Relaxed structures from a DFT study of a Ga vacancy near the interface of Al2O3 on Ga-terminated GaAs(001)

They can include metastable forms and reference structures, such as a clean host or a free molecule. Learned potentials proposed many of the starting structures, and made any amorphous part.

A periodic cell (Al56As48Ga55H2O95, charge -3), relaxed in r2SCAN:
256
Lattice="11.3358 0 0 0 11.3358 0 -0.0466 0.1965 31.2178" pbc="T T T"
O 1.713 4.071 0.249
Ga 8.663 8.705 0.159
Ga 2.572 8.828 0.232
Ga 8.163 2.753 0.267
Ga 5.798 5.507 0.327
Ga 0.13 11.256 0.32
Ga 5.267 0.476 0.494
Ga 2.855 2.905 0.995
As 9.818 4.296 1.378
As 1.263 7.155 1.47
As 7.069 7.266 1.486
As 4.104 10.056 1.702
As 9.893 10.056 1.74
As 1.336 1.327 1.921
As 6.965 1.46 1.875
As 4.368 4.443 1.953
Ga 8.463 5.735 2.933
Ga 11.217 2.961 3.006
Ga 5.61 8.602 3.014
Ga 2.697 5.844 3.054
Ga 11.296 8.528 3.065
Ga 8.445 0.037 3.211
Ga 5.696 2.962 3.344
Ga 2.784 11.34 3.31
As 9.843 1.555 4.509
As 1.329 4.343 4.451
As 9.854 7.114 4.451
As 4.168 7.226 4.467
As 6.997 9.946 4.537
As 4.202 1.499 4.621
As 7.135 4.425 4.574
As 1.323 9.914 4.591
Ga 11.253 0.087 5.936
Ga 11.274 5.738 5.932
Ga 5.595 5.797 5.921
Ga 8.44 8.518 5.937
Ga 5.618 0.061 6.012
Ga 2.736 2.939 5.965
Ga 8.471 2.936 5.999
Ga 2.787 8.568 6.002
As 4.192 4.362 7.328
As 9.845 9.982 7.324
As 1.334 1.487 7.361
As 7.041 1.502 7.374
As 9.884 4.334 7.386
As 1.36 7.142 7.365
As 7.01 7.154 7.381
As 4.188 9.989 7.404
Ga 2.753 0.072 8.824
Ga 5.594 2.925 8.783
Ga 11.262 2.893 8.82
Ga 8.434 5.718 8.819
Ga 2.802 5.762 8.809
Ga 5.609 8.577 8.846
Ga 11.283 8.593 8.787
Ga 8.437 11.378 8.795
As 9.844 1.448 10.213
As 4.192 1.498 10.177
As 1.369 4.323 10.16
As 7.012 4.298 10.227
As 4.187 7.171 10.246
As 9.85 7.18 10.168
As 1.353 9.979 10.243
As 7.032 10 10.218
Ga 2.752 2.897 11.593
Ga 11.3 5.769 11.563
Ga 8.387 2.811 11.669
Ga 5.685 5.811 11.689
Ga 8.38 8.495 11.664
Ga 5.527 11.353 11.656
Ga 11.263 11.398 11.687
Ga 2.839 8.646 11.756
As 9.896 4.293 12.901
As 4.156 4.324 12.951
As 1.353 7.112 13.047
As 6.967 1.386 13.125
As 1.367 1.514 13.054
As 9.837 9.933 13.058
As 6.902 7.315 13.154
As 4.381 9.892 13.169
Ga 8.423 5.748 14.159
Ga 2.893 11.383 14.348
Ga 5.473 2.906 14.423
Ga 11.284 3.002 14.433
Ga 2.825 5.703 14.49
Ga 11.303 8.561 14.494
Ga 8.421 11.251 14.582
As 6.964 4.429 15.583
As 4.239 7.275 15.593
As 9.872 1.547 15.767
As 9.793 7.005 15.765
As 1.574 9.932 15.785
As 1.373 4.311 15.943
As 4.095 1.539 15.967
As 7.822 10.409 16.803
Ga 0.169 0.167 16.939
Ga 8.126 2.846 16.902
Ga 5.582 5.886 17.007
Ga 5.792 0.284 17.227
Ga 0.102 5.972 17.254
Ga 2.827 8.139 17.319
Ga 8.242 8.07 17.311
Ga 2.356 2.666 17.548
O 6.785 1.879 17.942
O 6.67 7.216 17.922
O 1.003 7.59 17.871
H 4.974 4.904 18.12
O 1.23 1.25 18.174
O 11.104 10.434 18.417
O 8.604 3.679 18.47
O 4.203 8.306 18.682
O 4.672 11.077 18.662
O 9.601 7.965 18.797
Al 11.289 8.725 18.772
O 11.175 5.069 18.876
O 2.746 3.779 19.059
O 2.077 9.998 19.444
Al 7.449 2.466 19.517
Al 5.918 7.721 19.513
Al 1.018 11.366 19.556
Al 9.908 3.904 19.681
Al 3.733 9.644 19.765
Al 1.271 4.725 20
Al 5.205 0.582 20.051
Al 4.355 3.78 20.056
O 6.278 3.79 20.133
O 6.899 0.691 20.317
O 0.244 3.168 20.341
O 1.956 6.476 20.284
O 7.48 7.013 20.331
O 9.028 2.344 20.368
O 5.199 6.253 20.37
Al 9.035 7.711 20.492
O 6.1 9.3 20.5
O 4.354 2.05 20.622
O 0.009 8.554 20.587
Al 7.024 5.363 20.761
O 10.872 11.324 20.774
O 8.966 4.954 20.86
O 1.814 0.951 21.031
Al 3.582 6.617 20.997
O 8.802 9.385 21.073
O 3.742 8.408 21.209
Al 7.377 10.478 21.199
O 4.235 10.901 21.2
O 3.386 4.65 21.286
Al 9.71 1.159 21.356
Al 0.659 7.056 21.388
O 0.293 5.295 21.613
Al 10.457 9.806 21.552
Al 0.876 2.278 21.68
Al 3.387 1.07 21.767
O 9.908 7.165 22.07
O 8.566 0.252 22.241
Al 5.008 9.296 22.171
Al 9.953 5.303 22.35
O 6.756 5.274 22.54
O 10.751 1.868 22.634
O 2.114 2.861 22.817
O 3.562 6.509 22.931
O 6.478 10.343 22.85
Al 3.046 4.512 23.022
O 1.087 7.685 23.007
O 6.007 7.906 23.051
O 6.681 2.15 23.251
O 9.018 3.896 23.326
Al 5.404 6.215 23.332
O 10.775 9.718 23.305
O 3.974 0.895 23.441
Al 7.227 3.847 23.48
O 3.724 9.434 23.611
Al 7.644 0.375 23.742
O 4.668 4.341 23.675
Al 2.697 7.916 23.732
Al 10.67 7.636 23.782
Al 9.833 2.498 24.003
O 10.649 5.845 24.009
Al 7.11 8.912 24.064
Al 5.326 1.688 24.246
O 1.492 0.749 24.261
Al 0.374 10.731 24.446
Al 3.074 10.924 24.45
Al 1.542 2.636 24.59
O 2.059 4.494 24.566
O 8.231 10.227 24.585
O 8.767 7.839 24.683
O 8.753 1.428 24.842
O 11.159 3.119 24.968
O 1.745 9.772 25.037
O 5.308 6.302 25.095
O 6.4 0.539 25.197
O 6.843 4.238 25.157
Al 5.032 4.473 25.44
Al 10.888 4.842 25.381
O 2.353 7.232 25.451
O 11.024 8.189 25.549
Al 9.483 9.406 25.475
O 4.711 2.663 25.559
O 6.108 8.988 25.628
O 10.601 10.811 25.805
O 3.972 11.418 25.94
Al 2.265 5.512 26.004
Al 1.342 8.503 26.194
O 9.411 5.155 26.33
Al 5.866 7.364 26.341
Al 7.782 1.183 26.4
O 2.033 2.338 26.365
Al 5.637 10.56 26.352
Al 8.978 7.133 26.479
Al 3.7 1.749 26.603
Al 7.627 4.599 26.703
O 3.757 4.899 26.669
O 0.641 5.274 26.733
O 7.356 6.537 26.825
O 7.926 2.807 27.047
O 8.893 8.947 27.088
Al 10.534 11.104 27.533
O 6.675 0.186 27.604
O 4.624 7.26 27.592
O 2.084 9.034 27.742
O 9.074 0.704 27.798
Al 0.866 2.32 27.753
O 6.061 4.556 27.788
O 4.827 9.866 27.841
O 0.698 0.576 28.003
O 10.682 3.184 27.984
O 9.958 6.945 27.982
Al 10.422 5.205 28.078
O 4.348 1.703 28.223
Al 4.519 5.564 28.269
Al 9.023 2.675 28.427
Al 3.742 8.566 28.377
O 11.009 9.726 28.507
O 8.642 4.54 28.746
Al 9.66 8.57 28.754
Al 4.837 11.341 28.764
Al 1.42 10.37 28.906
O 1.859 2.853 29.11
O 3.072 5.379 29.167
Al 7.699 11.475 29.204
Al 6.965 4.881 29.282
O 3.019 11.309 29.28
Al 3.132 1.734 29.535
O 0.117 5.369 29.569
O 5.709 6.063 29.73
O 8.423 9.857 29.704
Al 1.721 4.584 29.798
O 8.292 1.864 29.873
O 3.508 8.495 30.055
O 6.014 11.468 30.078
H 10.777 0.956 30.396
O 9.786 7.739 30.456
O 1.175 10.151 30.693
O 6.897 4.221 30.907
O 3.937 1.977 31.057
Ga 10.861 6.27 31.135

A periodic cell (Al56As48Ga55H2O95, charge -3), relaxed in r2SCAN:
256
Lattice="11.3358 0 0 0 11.3358 0 -0.0466 0.1965 31.2178" pbc="T T T"
O 1.714 4.072 0.227
Ga 8.653 8.687 0.162
Ga 2.569 8.817 0.238
Ga 8.148 2.741 0.279
Ga 5.777 5.506 0.332
Ga 0.12 11.25 0.317
Ga 5.248 0.469 0.493
Ga 2.842 2.899 0.98
As 9.799 4.289 1.387
As 1.245 7.151 1.473
As 7.046 7.264 1.491
As 4.083 10.055 1.71
As 9.874 10.055 1.735
As 1.315 1.332 1.915
As 6.939 1.454 1.881
As 4.343 4.44 1.954
Ga 8.437 5.733 2.938
Ga 11.193 2.956 3.014
Ga 5.585 8.6 3.023
Ga 2.67 5.839 3.059
Ga 11.269 8.526 3.064
Ga 8.419 0.031 3.212
Ga 5.667 2.96 3.346
Ga 2.753 11.342 3.312
As 9.809 1.554 4.513
As 1.296 4.346 4.457
As 9.822 7.12 4.454
As 4.133 7.227 4.473
As 6.966 9.951 4.543
As 4.166 1.505 4.622
As 7.1 4.427 4.576
As 1.286 9.919 4.59
Ga 11.212 0.085 5.943
Ga 11.235 5.741 5.936
Ga 5.555 5.796 5.928
Ga 8.405 8.524 5.941
Ga 5.578 0.067 6.014
Ga 2.698 2.943 5.969
Ga 8.432 2.939 6.002
Ga 2.744 8.573 6.005
As 4.143 4.367 7.34
As 9.799 9.989 7.338
As 1.287 1.496 7.36
As 6.993 1.512 7.377
As 9.838 4.342 7.389
As 1.312 7.151 7.369
As 6.968 7.163 7.378
As 4.136 10.005 7.402
Ga 2.695 0.087 8.829
Ga 8.387 0.061 8.804
Ga 5.54 2.927 8.796
Ga 11.212 2.898 8.821
Ga 8.385 5.73 8.821
Ga 2.749 5.776 8.819
Ga 5.556 8.588 8.831
Ga 11.227 8.587 8.803
As 4.125 1.511 10.198
As 9.788 1.473 10.223
As 1.304 4.339 10.163
As 6.95 4.322 10.222
As 4.14 7.194 10.243
As 9.791 7.178 10.191
As 1.292 9.993 10.243
As 6.969 10.01 10.205
Ga 2.685 2.934 11.608
Ga 11.227 5.748 11.6
Ga 8.335 2.865 11.667
Ga 5.646 5.85 11.692
Ga 8.305 8.515 11.663
Ga 2.787 8.671 11.744
Ga 5.466 11.347 11.655
Ga 11.189 11.399 11.692
As 1.29 1.533 13.042
As 9.788 4.326 12.977
As 4.1 4.386 12.958
As 1.289 7.155 13.024
As 6.888 1.43 13.073
As 9.756 9.933 13.052
As 6.851 7.332 13.168
As 4.312 9.901 13.192
Ga 2.86 0.123 14.33
Ga 8.461 5.923 14.306
Ga 5.416 2.94 14.393
Ga 11.175 2.96 14.452
Ga 2.654 5.693 14.46
Ga 11.112 8.435 14.508
Ga 8.231 11.216 14.508
As 6.893 4.463 15.556
As 1.384 10.011 15.613
As 9.728 1.457 15.79
As 4.002 1.651 15.943
As 1.179 4.347 15.966
As 9.568 7.271 15.987
As 3.81 6.999 16.187
As 7.389 10.175 16.569
Ga 5.774 8.379 16.82
Ga 8.136 2.943 16.883
Ga 0.081 0.161 16.972
Ga 5.79 0.513 17.147
Ga 5.474 5.512 17.239
Ga 11.211 6.061 17.325
Ga 2.35 8.643 17.428
Ga 2.269 2.742 17.54
O 6.851 1.938 17.946
O 6.497 6.936 17.928
O 0.824 7.673 17.896
O 1.221 1.209 18.156
H 5.034 4.306 18.222
O 8.712 3.689 18.465
O 4.757 8.598 18.488
O 11.171 10.356 18.464
O 4.781 11.309 18.65
O 11.26 5.024 18.895
Al 11.097 8.645 18.905
O 2.741 3.851 18.994
O 2.384 9.946 19.038
O 9.745 7.623 19.13
Al 7.572 2.482 19.508
Al 1.142 11.244 19.481
Al 5.921 7.587 19.557
Al 4.083 9.803 19.601
Al 10.045 3.884 19.671
Al 5.304 0.81 20.049
Al 4.393 4.047 19.982
Al 1.379 4.74 20.061
O 6.459 3.78 20.183
O 4.928 6.055 20.156
O 1.892 6.593 20.246
O 7 0.746 20.324
O 9.141 2.347 20.353
O 0.336 3.155 20.375
O 7.36 6.897 20.459
O 6.214 9.305 20.526
O 4.4 2.225 20.647
Al 8.924 7.642 20.615
O 0.224 8.74 20.681
Al 7.298 5.19 20.846
O 10.933 11.338 20.783
O 9.098 4.92 20.908
O 1.913 0.835 20.959
Al 3.488 6.692 20.964
O 3.92 8.442 20.966
O 8.837 9.36 21.132
O 4.358 10.994 21.117
O 3.13 4.657 21.232
Al 7.427 10.498 21.201
Al 9.761 1.153 21.36
Al 0.613 7.105 21.388
Al 0.929 2.148 21.632
Al 10.496 9.829 21.594
Al 3.461 1.138 21.733
O 0.376 5.304 21.665
O 9.977 7.157 22.093
Al 5.075 9.303 22.104
O 8.62 0.254 22.259
Al 10.072 5.269 22.398
O 10.81 1.836 22.647
O 6.802 5.235 22.566
O 2.165 2.738 22.794
O 3.592 6.601 22.847
O 6.514 10.358 22.866
Al 2.978 4.452 22.966
O 1.094 7.669 23.038
O 6.048 7.899 23.018
O 6.711 2.124 23.265
Al 5.404 6.213 23.284
O 4.02 0.85 23.403
O 9.061 3.86 23.356
O 10.779 9.705 23.356
Al 7.27 3.809 23.512
O 3.731 9.418 23.494
O 4.625 4.388 23.583
Al 7.68 0.353 23.755
Al 10.704 7.617 23.817
Al 2.695 7.92 23.753
Al 9.871 2.446 24.008
O 10.676 5.82 24.055
Al 7.124 8.91 24.056
Al 5.352 1.629 24.238
O 1.53 0.69 24.268
Al 3.114 10.892 24.392
O 2.058 4.437 24.533
Al 0.418 10.677 24.48
Al 1.558 2.574 24.577
O 8.252 10.206 24.606
O 8.802 7.814 24.692
O 8.78 1.401 24.861
O 11.182 3.069 24.987
O 5.297 6.292 25.05
O 1.812 9.699 25.009
O 6.428 0.523 25.216
O 6.806 4.203 25.161
Al 4.991 4.461 25.353
Al 10.874 4.787 25.412
O 4.664 2.65 25.477
O 2.375 7.185 25.455
Al 9.514 9.385 25.482
O 11.059 8.176 25.575
O 6.105 8.967 25.609
O 10.641 10.783 25.833
O 3.999 11.387 25.901
Al 2.261 5.46 25.984
Al 1.376 8.464 26.204
O 9.393 5.113 26.347
Al 5.854 7.338 26.31
Al 7.8 1.157 26.416
O 2.037 2.301 26.357
Al 5.652 10.535 26.355
Al 8.964 7.11 26.483
Al 3.708 1.719 26.569
O 3.772 4.869 26.635
Al 7.594 4.569 26.707
O 0.649 5.226 26.733
O 7.34 6.509 26.8
O 7.923 2.785 27.058
O 8.9 8.925 27.091
O 4.627 7.237 27.576
Al 10.542 11.083 27.556
O 6.681 11.495 27.616
Al 0.867 2.302 27.745
O 2.095 9.016 27.748
O 9.08 0.684 27.809
O 6.069 4.53 27.818
O 4.83 9.844 27.836
O 0.704 0.559 28.019
O 10.677 3.159 27.993
O 9.94 6.916 27.985
Al 10.395 5.176 28.1
O 4.353 1.678 28.19
Al 4.528 5.539 28.25
Al 9.018 2.655 28.443
Al 3.753 8.54 28.382
O 11.013 9.704 28.527
O 8.647 4.514 28.782
Al 9.66 8.548 28.759
Al 4.842 11.321 28.758
Al 1.429 10.354 28.915
O 1.867 2.845 29.092
O 3.064 5.371 29.127
Al 7.694 11.455 29.219
Al 6.966 4.87 29.306
O 3.029 11.296 29.276
Al 3.139 1.725 29.511
O 0.111 5.358 29.568
O 5.704 6.056 29.734
O 8.416 9.837 29.706
Al 1.72 4.578 29.775
O 8.282 1.843 29.884
O 3.508 8.483 30.06
O 6.005 11.452 30.083
H 10.769 0.943 30.387
O 9.774 7.718 30.46
O 1.181 10.15 30.7
O 6.881 4.213 30.928
O 3.93 1.974 31.04
Ga 10.856 6.251 31.141

A periodic cell (Al56As48Ga55H2O95, charge -2, net moment 1 μB), relaxed in r2SCAN:
256
Lattice="11.3358 0 0 0 11.3358 0 -0.0466 0.1965 31.2178" pbc="T T T"
Ga 8.666 8.7 0.16
Ga 2.575 8.823 0.233
Ga 8.165 2.747 0.266
O 1.713 4.067 0.257
Ga 5.8 5.503 0.326
Ga 0.134 11.253 0.318
Ga 5.27 0.471 0.495
Ga 2.859 2.901 0.995
As 9.822 4.29 1.379
As 1.266 7.149 1.471
As 7.072 7.261 1.487
As 4.109 10.049 1.703
As 9.898 10.053 1.74
As 1.341 1.322 1.922
As 6.97 1.455 1.877
As 4.372 4.438 1.954
Ga 8.468 5.731 2.926
Ga 11.223 2.957 2.999
Ga 2.7 5.839 3.048
Ga 5.616 8.596 3.01
Ga 11.3 8.524 3.059
Ga 8.452 0.034 3.206
Ga 5.702 2.958 3.339
Ga 2.791 11.334 3.306
As 9.858 7.11 4.449
As 9.852 1.551 4.508
As 1.336 4.336 4.45
As 4.174 7.217 4.465
As 7.004 9.942 4.535
As 4.209 1.493 4.617
As 7.143 4.421 4.571
As 1.33 9.908 4.587
Ga 11.264 0.084 5.925
Ga 11.278 5.732 5.919
Ga 5.601 5.789 5.912
Ga 8.447 8.514 5.927
Ga 5.629 0.059 6.001
Ga 2.744 2.931 5.953
Ga 8.481 2.934 5.988
Ga 2.795 8.562 5.99
As 4.202 4.345 7.326
As 9.856 9.98 7.317
As 1.344 1.482 7.359
As 7.052 1.501 7.367
As 9.893 4.33 7.383
As 1.368 7.134 7.354
As 7.015 7.15 7.375
As 4.195 9.987 7.393
Ga 2.769 0.069 8.81
Ga 5.609 2.915 8.781
Ga 11.271 2.889 8.808
Ga 2.802 5.744 8.783
Ga 8.439 5.715 8.803
Ga 5.613 8.577 8.823
Ga 11.292 8.586 8.766
Ga 8.459 11.389 8.775
As 4.206 1.482 10.19
As 9.858 1.451 10.215
As 1.38 4.311 10.154
As 7.025 4.297 10.225
As 4.193 7.154 10.215
As 9.863 7.174 10.151
As 1.354 9.985 10.23
As 7.058 9.994 10.189
Ga 11.299 5.757 11.541
Ga 2.771 2.899 11.59
Ga 8.414 8.514 11.633
Ga 5.613 11.361 11.634
Ga 8.4 2.816 11.667
Ga 5.683 5.808 11.667
Ga 2.792 8.57 11.691
Ga 11.273 11.399 11.689
As 4.16 4.341 12.948
As 9.895 4.311 12.904
As 1.33 7.102 13.038
As 6.983 1.402 13.14
As 1.384 1.517 13.052
As 6.908 7.343 13.099
As 4.275 9.94 13.068
As 9.841 9.948 13.057
Ga 8.428 5.781 14.182
Ga 5.473 2.928 14.419
Ga 2.876 11.409 14.436
Ga 11.306 3.036 14.451
Ga 2.834 5.736 14.48
Ga 11.298 8.571 14.484
Ga 8.439 11.271 14.593
As 4.228 7.392 15.502
As 6.952 4.472 15.573
As 9.876 1.587 15.766
As 9.807 7.027 15.776
As 1.549 9.938 15.799
As 4.119 1.561 15.982
As 1.404 4.341 15.956
As 7.84 10.442 16.81
Ga 8.12 2.886 16.907
Ga 5.605 6.011 16.948
Ga 0.153 0.194 16.954
Ga 5.804 0.296 17.253
Ga 0.112 5.987 17.273
Ga 2.835 8.148 17.317
Ga 8.283 8.115 17.337
Ga 2.367 2.674 17.561
O 6.789 1.901 17.928
O 6.68 7.29 17.904
O 1.021 7.602 17.87
H 4.893 5.094 18.015
O 1.238 1.258 18.174
O 11.094 10.452 18.417
O 8.596 3.706 18.474
O 4.192 8.315 18.668
O 4.659 11.096 18.665
O 9.628 7.979 18.805
Al -0.001 8.749 18.799
O 11.184 5.072 18.882
O 2.781 3.776 19.058
O 2.049 9.983 19.427
Al 7.439 2.466 19.517
Al 5.917 7.728 19.518
Al 1.01 11.375 19.565
Al 9.908 3.908 19.685
Al 3.709 9.637 19.773
Al 1.274 4.73 20.027
Al 5.189 0.573 20.076
Al 4.34 3.757 20.105
O 6.25 3.795 20.109
O 6.887 0.694 20.307
O 9.027 2.338 20.349
O 0.252 3.166 20.336
O 1.943 6.484 20.293
O 7.482 7.006 20.309
O 5.189 6.254 20.367
Al 9.037 7.709 20.494
O 6.094 9.304 20.494
O 0.016 8.564 20.607
O 4.349 2.04 20.663
Al 7.013 5.363 20.757
O 10.864 11.322 20.777
O 8.96 4.948 20.863
O 1.806 0.947 21.029
Al 3.571 6.618 21.006
O 8.795 9.38 21.076
O 3.74 8.406 21.199
Al 7.372 10.477 21.202
O 4.208 10.89 21.203
O 3.349 4.648 21.293
Al 9.701 1.16 21.355
Al 0.642 7.053 21.408
O 0.29 5.283 21.623
Al 10.448 9.808 21.566
Al 0.869 2.276 21.686
Al 3.367 1.062 21.795
O 9.913 7.155 22.064
O 8.555 0.252 22.236
Al 4.998 9.289 22.18
Al 9.945 5.292 22.36
O 6.745 5.264 22.533
O 10.74 1.872 22.629
O 2.116 2.842 22.824
O 6.468 10.34 22.847
O 3.554 6.51 22.932
Al 3.031 4.508 23.036
O 1.077 7.676 23.024
O 6.004 7.898 23.046
O 6.671 2.143 23.251
O 9.008 3.888 23.325
Al 5.396 6.209 23.336
O 10.769 9.713 23.314
O 3.971 0.874 23.454
Al 7.217 3.839 23.482
O 3.715 9.42 23.614
Al 7.639 0.369 23.746
O 4.659 4.343 23.673
Al 10.659 7.627 23.797
Al 2.685 7.907 23.754
Al 9.826 2.493 24.008
O 10.638 5.835 24.013
Al 7.106 8.902 24.066
O 1.487 0.735 24.265
Al 5.322 1.673 24.254
Al 0.371 10.717 24.459
Al 3.07 10.908 24.465
Al 1.537 2.622 24.601
O 2.049 4.484 24.573
O 8.229 10.217 24.579
O 8.767 7.831 24.681
O 8.748 1.419 24.842
O 11.155 3.11 24.969
O 1.741 9.755 25.047
O 5.302 6.297 25.097
O 6.399 0.529 25.201
O 6.835 4.23 25.157
Al 5.025 4.466 25.441
Al 10.885 4.833 25.388
O 2.347 7.22 25.465
Al 9.475 9.401 25.482
O 4.701 2.656 25.555
O 11.018 8.18 25.561
O 6.106 8.979 25.627
O 10.594 10.803 25.813
O 3.971 11.408 25.949
Al 2.259 5.499 26.016
Al 1.335 8.49 26.21
O 9.406 5.147 26.334
Al 5.863 7.356 26.345
Al 7.78 1.177 26.406
O 2.03 2.328 26.371
Al 5.638 10.549 26.36
Al 8.976 7.123 26.484
Al 3.698 1.741 26.609
Al 7.622 4.592 26.703
O 3.755 4.888 26.673
O 0.635 5.264 26.74
O 7.354 6.528 26.823
O 7.927 2.801 27.049
O 8.885 8.936 27.092
Al 10.533 11.098 27.541
O 6.674 0.179 27.608
O 4.622 7.25 27.596
O 9.072 0.697 27.804
Al 0.866 2.312 27.763
O 6.061 4.548 27.793
O 2.084 9.024 27.753
O 4.829 9.855 27.848
O 0.698 0.567 28.01
O 10.682 3.175 27.99
O 9.955 6.936 27.989
Al 10.418 5.196 28.086
O 4.348 1.695 28.227
Al 4.52 5.555 28.274
Al 9.022 2.668 28.43
Al 3.744 8.556 28.385
O 11.007 9.718 28.51
O 8.646 4.531 28.755
Al 9.658 8.562 28.756
Al 4.837 11.332 28.768
Al 1.42 10.363 28.91
O 1.859 2.844 29.119
O 3.073 5.369 29.173
Al 7.699 11.468 29.208
Al 6.968 4.875 29.285
O 3.02 11.3 29.288
Al 3.133 1.726 29.54
O 0.117 5.362 29.575
O 5.712 6.058 29.733
O 8.423 9.85 29.709
Al 1.722 4.576 29.804
O 8.293 1.857 29.878
O 3.516 8.484 30.065
O 6.015 11.461 30.082
H 10.781 0.96 30.4
O 9.787 7.732 30.462
O 1.175 10.143 30.698
O 6.9 4.218 30.913
O 3.939 1.971 31.062
Ga 10.862 6.266 31.136
